First-principles data

Formula  Symmetry  System  Method  Remark  ω_max(Γ) [1/cm]
SmAg2Zn  R-3m  -  MACE-MPA-0 (machine-learned potential)  doubtful: it relaxed to a cell whose proportions differ from the given one's by over 8%; without LO-TO splitting  141
BaAu4Se3  Cmcm  -  MACE-MPA-0 (machine-learned potential)  without LO-TO splitting  156
monoclinic NiPdGe2  P21/m  -  DFT (PBEsol)  without LO-TO splitting  260
trigonal ordered ZnS0.25Te0.75  P3m1  -  DFT (PBEsol)  without LO-TO splitting  306
orthorhombic Hf2FeCo2  Immm  -  SevenNet-l3i5 (machine-learned potential)  without LO-TO splitting  271
tetragonal Cs2SCl4Br2  I4/mmm  -  DFT-LDA  without LO-TO splitting  357
cubic MgAuSb  F-43m  +1% (001) biaxial strain  DFT (r2SCAN)  without LO-TO splitting  198
rhombohedral Ba2AuN  R-3m  -  MACE-MPA-0 (machine-learned potential)  without LO-TO splitting  276
cubic HfNi4Hg  F-43m  -  DFT (PBEsol)  without LO-TO splitting  364
tetragonal Nb2VW  P4/mmm  -  DFT (r2SCAN)  without LO-TO splitting  259
ZrTi2C  Cmmm  -  PET-OMat-S (machine-learned potential)  without LO-TO splitting  617
trigonal Nb3CrAl2C2  P3m1  -  DFT (r2SCAN)  without LO-TO splitting  649
cubic UV2  Fd-3m  +3% uniaxial deformation along [001]  MACE-MPA-0 (machine-learned potential)  without LO-TO splitting  230
tetragonal MnCo4Fe4  I4/mmm  -  MEAM (force field)  without LO-TO splitting  266
tetragonal ordered Sn0.5Ge0.25Si0.25P  I-4  -  SevenNet-l3i5 (machine-learned potential)  doubtful: it relaxed to a cell whose proportions differ from the given one's by over 8%; without LO-TO splitting  439
Ru4Co2PtNi  Amm2  -  PET-OMat-S (machine-learned potential)  without LO-TO splitting  246